Calculated properties

At the HSE06 hybrid DFT level, Mg3Rh2Cu (Cmmm) (remark: without LO-TO splitting) shows a maximum zone-center phonon frequency (no LO-TO splitting) of 332 1/cm.

According to r2SCAN meta-GGA, Ga7NP3As3 (R3m, No. 160) has a mass per unit volume of 4.862 g/cm^3, a ⟨dNN⟩ of 2.299 Å, an a of 3.842 Å, a lattice parameter c of 65.71 Å and a Ga-site bond distance averaged over the first neighbor shell of 2.352 Å.

According to r2SCAN meta-GGA, ordered Sr2ZnSb0.5As0.5Bi (Cm, No. 8) has a computed Eg of 0.4 eV.

According to GGA-PBEsol, SrAg5In (I-4m2, No. 119) has a ρ(300 K) of 14 μΩ-cm.